{"compound": "Fe2O5As", "space_group": "C2/c", "method": "r2SCAN+U", "cell volume per atom [A^3/atom]": 12}
{"compound": "VCrLiCl6", "space_group": "Pnn2", "method": "DFT-PBE", "cell volume per atom [A^3/atom]": 21}